Simulation summary

Task: estimate the vdW-DF-cx result for Rb3Ga2As2 (space group #71).
Answer: mass per unit volume 4.09 g/cm3, energy relative to competing phases -5 meV/atom and N(E_F) 0.35 per eV per atom

In the lab, Ni3Si (cubic, Pm-3m) shows a density of 7.9 g/cm³.
Q: What does r2SCAN give for trinickel silicide (space group #223)?
A: The mass per unit volume is 7.95 g/cm3, the energy relative to competing phases is 184 meV/atom, the cohesive energy is 4.91 eV atom⁻¹ and the N(E_F) is 0.79 per eV per atom.

Experiment gives La (Fm-3m) a density of 6.17 g/cm³ (β, 293 K). Experiment gives La (P63/mmc) a cohesive energy of 423 kJ/mol (enthalpy of atomisation).
Q: What does r2SCAN give for fcc lanthanum?
A: The mass per unit volume is 6.25 g/cm3, the energy relative to competing phases is 12 meV/atom, the cohesive energy is 3.92 eV atom⁻¹ and the N(E_F) is 1.97 per eV per atom.

Task: estimate the r²SCAN+rVV10 result for Gd3InO6 (space group #148).
Answer: mass per unit volume 7.60 g/cm3, energy relative to competing phases 8 meV/atom and cohesive energy 6.56 eV atom⁻¹

Q: What does HSE06 give for Y4C2F (space group R-3m)?
A: The mass per unit volume is 4.96 g/cm3 and the energy relative to competing phases is 67 meV/atom.

Task: estimate the r²SCAN+rVV10 result for vanadium ditelluride (space group #12).
Answer: mass per unit volume 6.55 g/cm3, energy relative to competing phases 99 meV/atom, cohesive energy 3.76 eV atom⁻¹ and N(E_F) 0.47 per eV per atom

Task: estimate the r2SCAN result for Sr6ScAl(BO3)6 (space group #148).
Answer: mass per unit volume 4.19 g/cm3, energy relative to competing phases -17 meV/atom and cohesive energy 6.48 eV atom⁻¹

Task: estimate the r2SCAN result for Pd7Ag (space group Fm-3m).
Answer: mass per unit volume 11.63 g/cm3, energy relative to competing phases 3 meV/atom, cohesive energy 3.96 eV atom⁻¹ and N(E_F) 1.14 per eV per atom

Q: What does r2SCAN give for Ag4SbSe5 (space group I4/m)?
A: The mass per unit volume is 7.24 g/cm3, the energy relative to competing phases is 27 meV/atom, the cohesive energy is 2.80 eV atom⁻¹ and the N(E_F) is 0.49 per eV per atom.

Q: What does r2SCAN give for RaSiO3 (space group #221)?
A: The mass per unit volume is 8.61 g/cm3, the energy relative to competing phases is 709 meV/atom and the cohesive energy is 5.37 eV atom⁻¹.

Q: What does r2SCAN give for Ca2ScTaO6 (space group #14)?
A: The mass per unit volume is 5.48 g/cm3, the energy relative to competing phases is -31 meV/atom and the cohesive energy is 6.82 eV atom⁻¹.

Task: estimate the r2SCAN result for Ag2GeSeS2 (space group #36).
Answer: mass per unit volume 5.07 g/cm3, energy relative to competing phases 9 meV/atom and cohesive energy 3.29 eV atom⁻¹